HfNb3O8 in R-3m, #166
functional: SCAN+rVV10
remark: doubtful: the average over energy may be far from the value at the Fermi level itself, and can even change the other way
near-Fermi-level density of states (DOS, window half-width ≈ 0.4 eV): 0.625 states/eV per atom

gamma2-Mn5Al8, rhenium incorporated on the manganese sublattice (Re_{Mn}) (next to 6 Al and 6 Mn), substituted fraction x = 1/10
functional: hybrid DFT (HSE06)
near-Fermi-level density of states (DOS, window half-width ≈ 0.4 eV): 0.365 states/eV per atom
spin polarization near the Fermi level: -11.52 %
total spin moment per cell: 32.24 μB
largest local magnetic moment (spin contribution): 3.951 μB